Ge6NbTa2 (space group C222); PBE; average bond length from Nb to its 10 closest atoms 2.810 Å
NbSi8Ti2V (space group C222); PBEsol; average bond length from Nb to its 10 closest atoms 2.682 Å
TaNbW2Si8 (space group P-1); r2SCAN; average bond length from Nb to its 10 closest atoms 2.664 Å
Ti2ZrNbSi8 (space group Cm); r2SCAN; average bond length from Nb to its 10 closest atoms 2.750 Å; average bond length from Zr to its 10 closest atoms 2.757 Å